Relaxed structures from a DFT study of Mo on Si's site at the Si core of the basal 90° Shockley partial in SiC (P63mc)

They can include metastable forms and reference structures, such as a clean host or a free molecule. Learned potentials proposed many of the starting structures, and made any amorphous part.

The defect in the dipole's cell (C448MoSi447, charge +1, net moment 1 μB), relaxed in r2SCAN:
896
Lattice="19.5304 -20.1947 -1.4829 17.7455 20.1947 1.5496 0 0 12.3107" pbc="T T T"
C 7.011 -2.979 -0.083
Si 5.333 -2.253 -0.102
C 19.103 -17.969 -0.026
Si 20.903 -17.345 -0.03
C 20.984 -15.451 -0.007
C 15.69 -15.422 -0.004
Si 17.466 -14.798 -0.001
Si 22.777 -14.827 -0.002
C 17.499 -12.907 0.017
C 22.814 -12.921 0.023
Si 15.737 -12.273 0.02
Si 21.042 -12.286 0.022
Si 26.389 -12.317 0.045
C 10.428 -10.414 0.026
C 15.736 -10.395 0.036
C 21.052 -10.39 0.04
Si 13.963 -9.777 0.036
Si 19.272 -9.759 0.042
Si 24.619 -9.75 0.048
C 8.648 -7.95 0.006
Si 10.42 -7.355 0.039
C 31.814 -5.321 0.029
Si 6.935 -4.852 -0.032
Si 28.183 -4.592 0.041
C 33.733 -2.812 0.001
C 28.181 -2.581 0.02
Si 31.968 -2.158 -0.008
C 26.399 -10.397 0.051
C 13.941 -7.899 0.053
C 19.25 -7.863 0.059
C 24.616 -7.83 0.061
C 29.973 -7.827 0.051
Si 15.696 -7.257 0.061
Si 21.022 -7.231 0.063
Si 26.399 -7.182 0.062
C 10.412 -5.507 0.062
C 15.644 -5.374 0.084
C 20.969 -5.338 0.082
C 26.386 -5.253 0.073
Si 12.139 -4.818 0.084
Si 17.392 -4.727 0.087
Si 22.737 -4.694 0.086
C 12.084 -2.933 0.131
C 17.278 -2.835 0.108
C 22.624 -2.798 0.111
Si 15.481 -2.218 0.121
Si 20.792 -2.187 0.109
Si 26.227 -2.082 0.109
C 15.256 -0.334 0.148
C 20.581 -0.303 0.127
Si 18.769 0.324 0.121
Si 10.32 -2.407 0.156
C 25.86 -0.214 0.216
Si 13.427 0.279 0.196
Si 24.044 0.383 0.153
C 9.897 -0.574 0.453
C 8.309 -0.558 1.101
C 4.437 -2.875 1.449
Si 7.89 -2.391 1.442
C 2.93 -0.318 1.416
Si 4.76 0.293 1.368
C 4.938 2.184 1.432
Si 6.778 2.767 1.439
Si 18.251 -17.33 1.517
C 23.657 -15.471 1.533
C 18.329 -15.44 1.534
Si 14.835 -14.774 1.538
Si 20.112 -14.811 1.536
Si 7.766 -7.348 1.539
C 7.779 -5.494 1.522
C 31.014 -2.778 1.545
Si 2.714 -2.214 1.454
Si 34.673 -2.188 1.535
C 29.713 -0.278 1.519
C 34.881 -0.292 1.505
Si 36.688 0.334 1.51
Si 31.468 0.392 1.478
C 31.589 2.277 1.523
Si 33.369 2.888 1.529
C 6.82 4.676 1.495
Si 10.43 10.434 1.543
C 15.8 12.309 1.532
C 21.099 12.284 1.535
Si 17.585 12.931 1.529
Si 22.871 12.888 1.536
Si 12.243 12.968 1.529
C 17.644 14.824 1.508
C 22.908 14.764 1.512
Si 14.102 15.481 1.507
Si 19.436 15.452 1.503
C 19.554 17.349 1.473
Si 17.811 17.995 1.476
C 14.856 -12.894 1.555
C 20.151 -12.912 1.557
C 25.488 -12.946 1.577
Si 13.092 -12.267 1.557
Si 18.384 -12.281 1.559
Si 23.712 -12.296 1.568
C 13.088 -10.404 1.571
C 18.388 -10.393 1.577
C 23.725 -10.389 1.582
Si 11.313 -9.804 1.568
Si 16.614 -9.763 1.579
Si 21.942 -9.755 1.583
Si 27.291 -9.751 1.593
C 11.302 -7.944 1.578
C 16.588 -7.874 1.597
C 21.929 -7.85 1.599
C 27.296 -7.82 1.598
Si 13.053 -7.296 1.593
Si 18.352 -7.242 1.601
Si 23.707 -7.211 1.603
Si 29.081 -7.18 1.59
C 13.019 -5.423 1.619
C 18.295 -5.355 1.621
C 23.669 -5.308 1.619
C 29.096 -5.239 1.58
Si 9.542 -4.916 1.603
Si 14.752 -4.751 1.627
Si 20.053 -4.714 1.624
Si 30.934 -4.677 1.57
Si 25.448 -4.647 1.622
C 19.935 -2.821 1.644
Si 18.124 -2.202 1.648
Si 29.225 -2.107 1.568
C 10.51 2.085 1.648
C 15.938 2.202 1.646
C 21.253 2.23 1.635
C 26.423 2.403 1.626
Si 12.303 2.769 1.646
Si 17.7 2.838 1.634
Si 22.986 2.881 1.631
Si 28.15 3.037 1.553
C 12.237 4.672 1.603
C 17.614 4.726 1.606
C 22.922 4.762 1.603
C 28.179 4.877 1.557
Si 8.627 5.286 1.561
Si 14.02 5.331 1.601
Si 19.377 5.366 1.601
Si 24.663 5.434 1.591
Si 29.949 5.458 1.551
C 8.636 7.219 1.555
C 13.992 7.239 1.577
C 19.339 7.258 1.58
C 24.644 7.301 1.576
C 29.954 7.323 1.566
Si 12.204 7.862 1.569
Si 17.558 7.88 1.576
Si 22.868 7.896 1.577
Si 28.179 7.925 1.567
C 12.206 9.777 1.551
C 17.55 9.771 1.557
C 22.856 9.767 1.562
Si 15.776 10.406 1.551
Si 21.088 10.398 1.555
Si 26.397 10.383 1.566
C 9.557 -3.087 1.667
C 14.651 -2.859 1.658
C 25.363 -2.74 1.651
Si 12.867 -2.26 1.68
Si 23.492 -2.158 1.651
C 17.922 -0.316 1.661
C 23.248 -0.276 1.693
Si 16.106 0.309 1.677
Si 21.427 0.341 1.665
C 12.577 -0.377 1.762
Si 26.645 0.564 1.765
Si 10.705 0.186 1.892
Si 7.492 0.207 2.748
C 5.619 -0.36 2.878
Si 28.901 0.552 2.903
Si 20.904 -17.345 3.049
Si 6.935 -4.851 3.046
C 7.011 -2.979 2.994
Si 5.333 -2.253 2.976
C 32.266 -0.267 3.023
Si 2.075 0.321 2.965
Si 34.057 0.349 3.049
C 7.685 2.105 2.969
C 2.241 2.213 2.987
Si 4.057 2.826 2.979
Si 5.93 5.331 3.035
C 14.976 14.84 3.049
C 20.289 14.808 3.047
Si 22.07 15.423 3.042
Si 16.78 15.464 3.044
C 16.895 17.363 3.02
C 19.104 -17.97 3.053
C 20.984 -15.451 3.071
C 15.689 -15.424 3.073
Si 17.465 -14.799 3.076
Si 22.777 -14.827 3.076
C 17.499 -12.907 3.094
C 22.814 -12.921 3.101
Si 15.737 -12.274 3.097
Si 21.042 -12.286 3.1
Si 26.389 -12.317 3.123
C 10.428 -10.413 3.104
C 15.736 -10.396 3.113
C 21.052 -10.39 3.118
C 26.399 -10.397 3.128
Si 13.963 -9.776 3.114
Si 19.272 -9.759 3.119
Si 24.619 -9.75 3.125
C 8.647 -7.95 3.084
C 13.941 -7.899 3.13
C 19.251 -7.863 3.137
C 24.615 -7.832 3.138
C 29.974 -7.828 3.13
Si 10.42 -7.355 3.117
Si 15.696 -7.257 3.138
Si 21.022 -7.231 3.141
Si 26.398 -7.184 3.14
C 10.412 -5.507 3.14
C 31.816 -5.323 3.112
Si 28.181 -4.596 3.123
C 33.742 -2.816 3.082
C 28.175 -2.625 3.101
Si 31.981 -2.158 3.074
C 34.209 2.24 3.064
C 28.997 2.392 3.068
Si 9.545 2.692 3.139
Si 30.771 2.948 3.069
C 9.528 4.626 3.118
C 14.935 4.71 3.146
C 20.276 4.738 3.144
C 25.546 4.838 3.133
C 30.809 4.816 3.085
Si 11.32 5.295 3.132
Si 16.708 5.353 3.14
Si 22.029 5.384 3.138
Si 27.297 5.478 3.102
C 11.31 7.219 3.11
C 16.671 7.252 3.118
C 21.996 7.269 3.118
C 27.294 7.333 3.105
Si 9.53 7.863 3.094
Si 14.884 7.871 3.113
Si 20.218 7.885 3.116
Si 25.518 7.918 3.112
C 9.537 9.787 3.083
C 14.882 9.772 3.093
C 20.207 9.768 3.097
C 25.51 9.776 3.106
Si 13.105 10.413 3.087
Si 18.438 10.404 3.092
Si 23.736 10.389 3.098
C 13.127 12.327 3.071
C 18.457 12.3 3.071
C 23.739 12.26 3.08
Si 14.921 12.942 3.068
Si 20.234 12.919 3.069
C 15.644 -5.375 3.161
C 20.969 -5.338 3.159
C 26.384 -5.26 3.151
Si 12.139 -4.818 3.162
Si 17.391 -4.727 3.164
Si 22.737 -4.694 3.163
C 12.084 -2.933 3.209
C 17.277 -2.835 3.185
C 22.625 -2.798 3.184
Si 10.32 -2.407 3.234
Si 15.48 -2.219 3.198
Si 20.793 -2.188 3.183
Si 26.248 -2.083 3.191
C 15.255 -0.334 3.225
C 20.585 -0.304 3.198
Si 18.771 0.324 3.195
Si 24.082 0.382 3.238
C 13.245 2.171 3.197
C 18.607 2.215 3.175
C 23.871 2.264 3.176
Si 15.018 2.818 3.18
Si 20.356 2.853 3.169
Si 25.566 2.981 3.168
C 25.934 -0.206 3.319
Si 13.427 0.279 3.273
C 9.897 -0.574 3.53
C 8.309 -0.558 4.179
Si 4.759 0.293 4.446
C 4.436 -2.875 4.527
Si 7.89 -2.391 4.52
Si 2.713 -2.214 4.532
C 2.929 -0.318 4.496
C 29.628 -0.199 4.452
Si 31.428 0.387 4.54
C 4.938 2.184 4.51
Si 6.778 2.767 4.517
C 18.007 19.892 4.531
Si 18.247 -17.331 4.594
C 23.657 -15.471 4.611
C 18.328 -15.441 4.611
Si 14.834 -14.773 4.615
Si 20.111 -14.811 4.614
C 14.857 -12.893 4.633
C 20.151 -12.913 4.635
Si 13.092 -12.268 4.635
Si 18.383 -12.282 4.637
Si 23.712 -12.296 4.645
C 13.087 -10.404 4.649
Si 11.313 -9.804 4.647
Si 7.766 -7.348 4.617
C 7.779 -5.494 4.6
Si 30.927 -4.667 4.647
C 31.002 -2.762 4.62
Si 34.676 -2.188 4.615
Si 29.213 -2.063 4.604
C 34.888 -0.293 4.59
Si 36.69 0.334 4.592
C 31.586 2.275 4.595
Si 33.365 2.885 4.604
Si 28.159 3.034 4.626
C 6.82 4.676 4.572
C 28.177 4.875 4.628
Si 8.627 5.286 4.639
Si 29.947 5.457 4.628
C 8.636 7.219 4.633
C 29.953 7.323 4.643
Si 12.204 7.862 4.647
Si 28.179 7.928 4.646
C 12.207 9.777 4.629
C 17.55 9.771 4.634
C 22.855 9.768 4.639
Si 10.43 10.433 4.621
Si 15.776 10.406 4.629
Si 21.088 10.398 4.633
Si 26.396 10.383 4.644
C 15.8 12.309 4.61
C 21.099 12.284 4.613
Si 17.585 12.931 4.607
Si 22.871 12.889 4.613
Si 12.244 12.967 4.609
C 17.644 14.824 4.587
C 22.908 14.764 4.59
Si 14.104 15.48 4.587
Si 19.436 15.452 4.581
C 19.554 17.349 4.551
Si 17.813 17.995 4.554
C 25.488 -12.946 4.655
C 18.388 -10.393 4.654
C 23.725 -10.39 4.66
Si 16.613 -9.763 4.656
Si 21.942 -9.755 4.66
Si 27.291 -9.751 4.671
C 11.302 -7.944 4.656
C 16.588 -7.875 4.674
C 21.928 -7.85 4.677
C 27.296 -7.821 4.676
Si 13.053 -7.296 4.671
Si 18.351 -7.242 4.679
Si 23.706 -7.212 4.68
Si 29.081 -7.18 4.669
C 13.019 -5.423 4.697
C 18.295 -5.355 4.699
C 23.666 -5.31 4.696
C 29.095 -5.243 4.659
Si 9.542 -4.916 4.68
Si 14.752 -4.751 4.705
Si 20.053 -4.714 4.701
Si 25.445 -4.648 4.697
C 9.557 -3.087 4.745
C 14.652 -2.859 4.735
C 19.935 -2.821 4.719
C 25.357 -2.742 4.721
Si 18.124 -2.202 4.724
Si 23.49 -2.159 4.725
C 17.922 -0.316 4.735
Si 21.426 0.341 4.734
C 10.51 2.085 4.726
C 15.938 2.202 4.723
C 21.25 2.23 4.71
C 26.427 2.397 4.709
Si 12.304 2.769 4.723
Si 17.699 2.838 4.71
Si 22.983 2.88 4.71
C 12.237 4.672 4.68
C 17.614 4.726 4.683
C 22.921 4.762 4.68
Si 14.02 5.331 4.678
Si 19.377 5.366 4.678
Si 24.659 5.438 4.67
C 13.992 7.239 4.655
C 19.339 7.258 4.657
C 24.642 7.305 4.654
Si 17.558 7.88 4.654
Si 22.867 7.898 4.654
Si 12.867 -2.26 4.757
C 12.577 -0.377 4.839
C 23.243 -0.278 4.758
Si 16.106 0.309 4.753
Si 26.634 0.557 4.948
Si 10.705 0.186 4.97
Si 7.493 0.207 5.826
Si 28.824 0.561 5.922
C 5.619 -0.36 5.956
Si 2.074 0.321 6.045
C 7.685 2.105 6.046
C 19.1 -17.97 6.131
Si 20.902 -17.345 6.127
C 20.983 -15.451 6.149
C 15.688 -15.424 6.15
Si 6.935 -4.852 6.124
C 7.011 -2.979 6.072
Si 5.333 -2.253 6.054
Si 31.971 -2.154 6.148
C 32.24 -0.266 6.089
Si 34.04 0.35 6.12
C 2.24 2.213 6.066
C 34.205 2.239 6.14
C 29.008 2.404 6.135
Si 4.056 2.826 6.058
Si 30.768 2.95 6.139
Si 5.93 5.331 6.113
C 18.457 12.3 6.149
Si 14.921 12.941 6.146
Si 20.234 12.919 6.147
C 14.977 14.839 6.129
C 20.289 14.808 6.125
Si 22.07 15.423 6.12
Si 16.781 15.463 6.123
C 16.897 17.362 6.1
Si 17.463 -14.8 6.153
Si 22.777 -14.827 6.154
C 17.499 -12.907 6.172
C 22.814 -12.922 6.179
Si 15.737 -12.274 6.174
Si 21.042 -12.286 6.178
Si 26.389 -12.317 6.201
C 10.428 -10.415 6.183
C 15.736 -10.396 6.191
C 21.052 -10.391 6.195
C 26.398 -10.398 6.206
Si 13.963 -9.777 6.192
Si 19.272 -9.76 6.197
Si 24.618 -9.75 6.203
C 8.648 -7.951 6.162
C 13.941 -7.9 6.208
C 19.25 -7.863 6.214
C 24.615 -7.832 6.216
C 29.974 -7.829 6.208
Si 10.42 -7.355 6.194
Si 15.696 -7.258 6.216
Si 21.021 -7.231 6.218
Si 26.398 -7.183 6.217
C 10.412 -5.507 6.218
C 15.645 -5.374 6.239
C 20.968 -5.339 6.236
C 26.382 -5.259 6.227
C 31.813 -5.318 6.188
Si 12.139 -4.818 6.24
Si 17.392 -4.727 6.242
Si 22.736 -4.695 6.239
Si 28.177 -4.585 6.192
C 33.736 -2.813 6.158
C 28.166 -2.607 6.161
Si 9.545 2.692 6.217
Si 20.353 2.853 6.245
Si 25.558 2.98 6.241
C 9.528 4.626 6.196
C 14.935 4.71 6.223
C 20.275 4.738 6.221
C 25.542 4.838 6.209
C 30.812 4.819 6.16
Si 11.32 5.295 6.21
Si 16.709 5.353 6.218
Si 22.027 5.385 6.216
Si 27.296 5.475 6.176
C 11.31 7.219 6.188
C 16.671 7.252 6.196
C 21.995 7.269 6.196
C 27.293 7.331 6.183
Si 9.531 7.863 6.172
Si 14.884 7.871 6.191
Si 20.218 7.885 6.193
Si 25.517 7.918 6.19
C 9.537 9.787 6.161
C 14.882 9.771 6.171
C 20.207 9.768 6.175
C 25.51 9.776 6.184
Si 13.105 10.413 6.166
Si 18.437 10.404 6.17
Si 23.736 10.389 6.176
C 13.127 12.326 6.15
C 23.739 12.261 6.157
C 12.084 -2.933 6.287
C 17.278 -2.835 6.263
C 22.621 -2.799 6.259
Si 10.32 -2.407 6.312
Si 15.481 -2.218 6.276
Si 20.791 -2.187 6.259
Si 26.22 -2.081 6.268
C 15.256 -0.334 6.302
C 20.58 -0.303 6.269
Si 18.769 0.324 6.27
Si 24.036 0.371 6.321
C 13.245 2.171 6.274
C 18.604 2.215 6.252
C 23.861 2.262 6.253
Si 15.019 2.818 6.257
C 25.825 -0.226 6.412
Si 13.427 0.279 6.351
C 9.897 -0.574 6.608
C 8.309 -0.558 7.256
C 29.613 -0.198 7.467
Si 4.76 0.293 7.524
C 4.437 -2.875 7.605
Si 7.89 -2.391 7.598
Si 2.714 -2.213 7.61
C 2.931 -0.318 7.573
Si 31.4 0.389 7.605
C 4.938 2.184 7.588
Si 6.778 2.767 7.595
C 19.554 17.35 7.629
Si 17.812 17.995 7.633
C 18.004 19.892 7.613
Si 18.244 -17.331 7.672
C 23.656 -15.471 7.689
C 18.326 -15.441 7.689
Si 14.833 -14.774 7.691
Si 20.111 -14.812 7.691
C 14.856 -12.894 7.71
C 20.15 -12.913 7.712
C 25.488 -12.946 7.732
Si 13.091 -12.27 7.712
Si 18.383 -12.281 7.714
Si 23.712 -12.296 7.723
C 13.087 -10.406 7.727
C 18.388 -10.393 7.732
C 23.724 -10.39 7.738
Si 11.313 -9.805 7.724
Si 16.614 -9.763 7.733
Si 21.941 -9.756 7.738
Si 27.291 -9.751 7.748
C 11.302 -7.944 7.734
Si 7.767 -7.349 7.694
Si 13.054 -7.296 7.749
Si 29.079 -7.178 7.744
C 7.779 -5.494 7.677
C 29.091 -5.241 7.732
Si 30.923 -4.664 7.723
C 30.993 -2.759 7.697
Si 34.667 -2.186 7.692
Si 29.203 -2.056 7.659
C 34.866 -0.291 7.669
Si 36.68 0.334 7.67
C 31.583 2.275 7.67
Si 33.36 2.884 7.679
Si 28.158 3.032 7.685
C 6.82 4.676 7.65
C 28.176 4.873 7.703
Si 8.627 5.286 7.716
Si 24.659 5.438 7.746
Si 29.947 5.456 7.703
C 8.636 7.218 7.71
C 13.992 7.239 7.733
C 19.339 7.258 7.735
C 24.642 7.304 7.732
C 29.953 7.321 7.72
Si 12.204 7.862 7.724
Si 17.558 7.88 7.732
Si 22.867 7.898 7.732
Si 28.179 7.924 7.724
C 12.207 9.776 7.706
C 17.55 9.771 7.712
C 22.856 9.768 7.717
Si 10.43 10.433 7.699
Si 15.776 10.406 7.707
Si 21.088 10.398 7.711
Si 26.397 10.383 7.722
C 15.8 12.309 7.688
C 21.099 12.284 7.69
Si 17.585 12.931 7.685
Si 22.871 12.888 7.691
Si 12.243 12.97 7.686
C 17.644 14.824 7.665
C 22.908 14.764 7.668
Si 14.101 15.482 7.664
Si 19.436 15.452 7.659
C 16.588 -7.874 7.752
C 21.927 -7.851 7.754
C 27.295 -7.821 7.753
Si 18.351 -7.242 7.756
Si 23.704 -7.213 7.757
C 13.019 -5.424 7.775
C 18.295 -5.354 7.776
C 23.662 -5.312 7.773
Si 9.542 -4.916 7.758
Si 14.752 -4.751 7.782
Si 20.053 -4.714 7.779
Si 25.44 -4.653 7.773
C 9.557 -3.087 7.822
C 14.652 -2.859 7.813
C 19.936 -2.82 7.798
C 25.343 -2.754 7.798
Si 12.868 -2.26 7.835
Si 18.125 -2.201 7.802
Si 23.477 -2.159 7.803
C 17.923 -0.316 7.814
C 23.199 -0.281 7.84
Si 16.106 0.309 7.831
Si 21.406 0.339 7.815
C 10.51 2.085 7.803
C 15.938 2.202 7.801
C 21.243 2.23 7.788
C 26.421 2.395 7.775
Si 12.304 2.768 7.801
Si 17.699 2.838 7.788
Si 22.976 2.881 7.784
C 12.237 4.672 7.758
C 17.614 4.726 7.761
C 22.918 4.763 7.758
Si 14.02 5.33 7.756
Si 19.377 5.366 7.756
C 12.578 -0.377 7.917
Si 10.705 0.186 8.047
Si 26.587 0.545 7.981
Si 7.493 0.207 8.904
Si 28.784 0.552 8.925
C 5.62 -0.36 9.034
C 7.011 -2.979 9.15
Si 5.333 -2.253 9.132
Si 2.074 0.321 9.12
C 7.685 2.105 9.124
C 2.24 2.213 9.143
Si 4.056 2.826 9.135
C 19.101 -17.97 9.207
Si 20.902 -17.345 9.203
C 20.983 -15.451 9.226
C 15.688 -15.421 9.228
Si 17.464 -14.798 9.231
Si 22.777 -14.827 9.231
C 17.499 -12.907 9.25
C 8.648 -7.951 9.239
Si 6.935 -4.852 9.201
C 33.726 -2.807 9.236
C 28.15 -2.616 9.225
Si 31.957 -2.152 9.226
C 32.195 -0.257 9.18
Si 34.023 0.354 9.204
C 34.199 2.241 9.219
C 29.001 2.388 9.199
Si 30.761 2.947 9.209
C 30.809 4.815 9.237
Si 5.93 5.331 9.19
Si 9.53 7.863 9.25
C 9.536 9.787 9.238
C 14.882 9.772 9.249
Si 13.105 10.414 9.243
Si 18.438 10.404 9.248
C 13.126 12.328 9.227
C 18.457 12.3 9.227
C 23.739 12.26 9.235
Si 14.921 12.943 9.224
Si 20.234 12.919 9.225
C 14.975 14.841 9.206
C 20.289 14.808 9.203
Si 22.071 15.423 9.198
Si 16.779 15.465 9.2
C 16.892 17.364 9.177
C 22.814 -12.921 9.256
Si 15.737 -12.273 9.252
Si 21.042 -12.286 9.255
Si 26.389 -12.317 9.278
C 10.429 -10.416 9.26
C 15.736 -10.395 9.268
C 21.052 -10.391 9.273
C 26.398 -10.397 9.284
Si 13.963 -9.777 9.269
Si 19.272 -9.759 9.275
Si 24.618 -9.751 9.281
C 13.941 -7.9 9.286
C 19.25 -7.863 9.292
C 24.614 -7.832 9.294
C 29.972 -7.826 9.285
Si 10.42 -7.355 9.272
Si 15.696 -7.257 9.294
Si 21.021 -7.231 9.296
Si 26.396 -7.185 9.294
C 10.412 -5.507 9.295
C 15.645 -5.374 9.317
C 20.968 -5.339 9.314
C 26.378 -5.261 9.305
C 31.811 -5.317 9.265
Si 12.139 -4.818 9.317
Si 17.392 -4.727 9.32
Si 22.736 -4.695 9.318
Si 28.17 -4.592 9.263
C 17.279 -2.834 9.341
C 22.62 -2.799 9.342
Si 20.79 -2.186 9.34
Si 26.206 -2.087 9.335
C 18.603 2.215 9.331
C 23.856 2.262 9.327
Si 9.545 2.692 9.294
Si 15.019 2.818 9.335
Si 20.352 2.853 9.324
Si 25.555 2.978 9.307
C 9.528 4.626 9.274
C 14.935 4.71 9.301
C 20.274 4.738 9.3
C 25.542 4.835 9.286
Si 11.32 5.295 9.287
Si 16.709 5.353 9.296
Si 22.027 5.385 9.294
Si 27.3 5.464 9.254
C 11.31 7.219 9.265
C 16.671 7.252 9.274
C 21.995 7.269 9.274
C 27.295 7.323 9.263
Si 14.884 7.871 9.269
Si 20.218 7.885 9.271
Si 25.519 7.914 9.269
C 20.207 9.768 9.253
C 25.511 9.773 9.262
Si 23.737 10.387 9.254
C 12.084 -2.933 9.364
Si 10.32 -2.407 9.389
Si 15.481 -2.218 9.353
C 15.257 -0.333 9.38
C 20.573 -0.303 9.356
Si 13.428 0.279 9.429
Si 18.766 0.324 9.352
Si 24.011 0.37 9.386
C 13.245 2.171 9.352
C 25.788 -0.235 9.451
C 9.897 -0.574 9.686
C 8.31 -0.558 10.334
C 29.532 -0.235 10.468
C 2.93 -0.318 10.649
Si 4.76 0.293 10.601
Si 18.247 -17.331 10.749
C 4.437 -2.875 10.682
Si 7.89 -2.391 10.675
Si 2.714 -2.214 10.687
Si 29.188 -2.103 10.721
C 34.874 -0.291 10.737
Si 36.684 0.334 10.743
Si 31.399 0.421 10.72
C 4.938 2.184 10.665
Si 6.778 2.767 10.672
C 6.82 4.676 10.728
C 17.644 14.825 10.742
C 22.908 14.764 10.746
Si 14.098 15.485 10.741
Si 19.436 15.452 10.736
C 19.553 17.35 10.706
Si 17.811 17.995 10.71
C 18.004 19.892 10.687
C 23.657 -15.471 10.766
C 18.327 -15.44 10.767
Si 14.838 -14.77 10.771
Si 20.112 -14.811 10.769
C 14.857 -12.891 10.788
C 20.151 -12.913 10.79
C 25.488 -12.946 10.81
Si 13.092 -12.269 10.79
Si 18.384 -12.281 10.792
Si 23.712 -12.296 10.801
C 13.087 -10.405 10.804
C 18.388 -10.393 10.81
C 23.725 -10.389 10.816
Si 11.313 -9.804 10.801
Si 16.613 -9.763 10.811
Si 21.942 -9.755 10.816
Si 27.291 -9.751 10.826
C 11.302 -7.944 10.811
C 16.588 -7.874 10.83
C 21.928 -7.85 10.832
C 27.295 -7.82 10.831
Si 7.767 -7.349 10.772
Si 13.054 -7.296 10.826
Si 18.351 -7.242 10.834
Si 23.706 -7.212 10.835
Si 29.079 -7.178 10.822
C 7.779 -5.494 10.755
C 29.09 -5.235 10.81
Si 9.542 -4.917 10.836
Si 30.924 -4.668 10.8
C 30.989 -2.759 10.775
Si 34.668 -2.186 10.767
C 31.579 2.291 10.752
C 26.421 2.381 10.84
Si 33.363 2.89 10.759
Si 28.154 2.995 10.757
C 12.237 4.672 10.836
C 17.614 4.726 10.84
C 22.92 4.763 10.836
C 28.182 4.85 10.786
Si 8.627 5.286 10.794
Si 14.02 5.331 10.834
Si 19.377 5.366 10.835
Si 24.66 5.435 10.824
Si 29.949 5.449 10.782
C 8.636 7.219 10.788
C 13.992 7.239 10.81
C 19.339 7.258 10.813
C 24.642 7.302 10.81
C 29.953 7.317 10.798
Si 12.204 7.862 10.802
Si 17.558 7.88 10.809
Si 22.867 7.897 10.81
Si 28.18 7.923 10.801
C 12.206 9.777 10.784
C 17.55 9.771 10.79
C 22.856 9.767 10.795
Si 10.43 10.434 10.777
Si 15.776 10.406 10.784
Si 21.088 10.398 10.789
Si 26.397 10.382 10.8
C 15.8 12.309 10.765
C 21.1 12.284 10.768
Si 17.585 12.931 10.762
Si 22.871 12.888 10.769
Si 12.242 12.971 10.763
C 13.019 -5.423 10.852
C 18.295 -5.354 10.854
C 23.666 -5.31 10.852
Si 14.752 -4.751 10.86
Si 20.053 -4.714 10.858
Si 25.443 -4.65 10.853
C 9.557 -3.087 10.9
C 14.652 -2.859 10.891
C 19.935 -2.82 10.878
C 25.352 -2.746 10.883
Si 12.867 -2.26 10.913
Si 18.125 -2.201 10.881
Si 23.481 -2.157 10.884
C 17.922 -0.316 10.895
C 23.212 -0.278 10.926
Si 16.106 0.309 10.911
Si 21.41 0.34 10.898
C 10.51 2.085 10.881
C 15.938 2.202 10.879
C 21.246 2.23 10.868
Si 12.304 2.769 10.879
Si 17.699 2.838 10.867
Si 22.979 2.882 10.861
C 12.578 -0.377 10.995
Si 26.568 0.519 10.974
Si 10.705 0.186 11.125
Si 7.493 0.207 11.981
C 5.619 -0.36 12.111
C 32.236 -0.266 12.242
Si 2.074 0.321 12.197
Mo 28.828 0.409 12.167
C 7.685 2.105 12.201
C 2.24 2.213 12.22
Si 4.056 2.826 12.212
Si 34.044 0.35 12.273
C 34.202 2.24 12.295
C 29.011 2.415 12.316
Si 30.779 2.959 12.302
C 30.815 4.824 12.32
Si 5.93 5.331 12.268
Si 27.302 5.465 12.33
C 11.31 7.219 12.343
C 27.296 7.324 12.337
Si 9.53 7.863 12.327
Si 14.884 7.871 12.346
Si 20.218 7.885 12.349
Si 25.519 7.915 12.345
C 9.536 9.787 12.316
C 14.882 9.772 12.326
C 20.207 9.768 12.33
C 25.511 9.773 12.339
Si 13.105 10.413 12.32
Si 18.438 10.404 12.325
Si 23.737 10.387 12.331
C 13.127 12.327 12.304
C 18.457 12.3 12.304
C 23.739 12.26 12.313
Si 14.921 12.943 12.3
Si 20.234 12.919 12.302
C 14.975 14.841 12.282
C 20.289 14.808 12.28
Si 22.071 15.423 12.276
Si 16.779 15.465 12.277
C 16.892 17.364 12.253
C 13.245 2.171 12.43
C 18.606 2.215 12.409
C 23.865 2.264 12.404
Si 9.545 2.692 12.372
Si 15.018 2.818 12.413
Si 20.355 2.853 12.403
Si 25.566 2.972 12.387
C 9.528 4.626 12.351
C 14.935 4.71 12.379
C 20.276 4.738 12.378
C 25.547 4.83 12.361
Si 11.32 5.295 12.365
Si 16.708 5.353 12.374
Si 22.028 5.384 12.372
C 16.671 7.252 12.351
C 21.995 7.268 12.352
C 18.005 19.892 13.762
